Computed values

## amorphous SiO2 with 1.4 free OH per nm², etch step (*O)3Si(OH) + HCl(g) → (*O)3SiCl + H2O(g) (HCl replacing OH), at the Si that starts bonded to O at 1.62, O at 1.63, O at 1.65 and O at 1.66 Å, whose 1.62 Å bond breaks, 1.45 nm² cell
r2SCAN+rVV10 results
remark: one patch of a glass that a learned potential made; one site of one small amorphous model; the surface is metastable, as it has a lower form
vacuum-referenced highest occupied eigenvalue of the slab prior to the step: -8.00 eV
slab conduction band minimum (CBM) including surface states, relative to vacuum, before reaction: -2.22 eV
vacuum-aligned highest occupied level of the product slab, free of gaseous products: -7.95 eV
lowest unoccupied energy level of the slab relative to vacuum after the reaction step and removal of any gaseous product: -2.17 eV